Computed values

TiMn2S6 (C2/m, monoclinic), 4 GPa by r2SCAN+rVV10 → density of states within about 0.2 eV of the Fermi level 0.096 states/eV per atom, spin polarisation near the Fermi level -1.07 %, largest spin moment on one atom 3.043 μB
HfPb2 (Cmcm, orthorhombic) by DFT-PBEsol → volume 24.4 Å³ per atom